Simulation summary

formula  space group  method  crystallographic density Dx [g/cm3]  formation energy with respect to competing phases [meV/atom]  cohesive energy (E_coh) [eV atom⁻¹]  total DOS at the Fermi energy [per eV per atom]
HfTi3N4  Cmmm, orthorhombic  r2SCAN meta-GGA  7.80  31  6.85  0.41